According to TASK, Co$_{6}$VGe [P4/mmm, #123] (-1.5% (001) biaxial strain) (remark: doubtful) has a DOS within ~0.2 eV of E$_{F}$ of 1.093 states/eV per atom, a spin polarization near E$_{F}$ of -68.28 % and a maximum local spin moment of 1.696 Bohr magnetons.

At the MACE-MPA-0 (machine-learned potential) level, BiInZr$_{4}$ [Cmmm, #65] (+3% (100) biaxial strain) shows an atomic volume of 23.7 Å³/atom.

According to DFT (r2SCAN), ordered GeS$_{0.25}$Se$_{0.5}$Te$_{0.25}$ [R3m, #160] has an electron band mass of 0.25 m0.

According to DFT (PBEsol), PbPu [Cmmm, #65] has a Poisson's ratio (Voigt–Reuss–Hill average) of 0.315, a polycrystalline longitudinal elastic wave velocity v$_{l}$ of 2.652 km/s, a v$_{t}$ (polycrystal) of 1.377 km/s and a θ$_{D}$ from elastic constants of 154.0 K.

According to PET-MAD-S 1.6 (machine-learned potential), Zn2Cd3SeTe4 [Cm] has a formation energy of -0.62 eV per atom.

According to PBEsol+D3(BJ), Ca$_{4}$SbBr$_{5}$ [C2/m, #12] (uniaxial strain ∥ [010]: +3%) has an electron band mass of 0.52 m0.

According to vdW-DF2, YOs2GeP [I4mm] has a calculated energy gap of 0.00 eV.

At the MACE-MPA-0 (machine-learned potential) level, BaSr2Cd3O6 [C2] shows a bulk modulus K of 64 GPa.